DFT results

At the transition-state theory on r²SCAN+rVV10 level, the reaction Al-O + NH3 → Al-NH2 + H-O of one molecule with one Al-O bond in Al₂O₃ with an amorphous structure (at one 1.83 Å bond picked for a low transition state, with the attacked Al bonded to 5 O, and the leaving O to 3 Al at angles of 118° and 148° to the bond) (remark: not checked against measurements; a learned potential made the glass; other bonds change too; no tunnelling or back reaction) shows a log10(A/s⁻¹) at 25 °C (ZPE term included in A) of 14.5, a log10(A/s⁻¹) at 400 °C (ZPE term included in A) of 13.7 and a log10(A/s⁻¹) at 900 °C (ZPE term included in A) of 13.5.

At the rev-vdW-DF2//r²SCAN+rVV10 level, the reaction In* + 3 F* + 2 C2H6(g) → In vacancy + InF(C2H5)2(g) + 2 HF(g) at a top In atom (originally bonded to 3 O and 3 F) on F-covered bixbyite In₂O₃(111) with 3.4 F atoms per nm² (1.78 nm² cell) (remark: r2SCAN+rVV10 missed its lab check on which materials etch) shows a ΔE_overall per atom removed of 6.82 eV.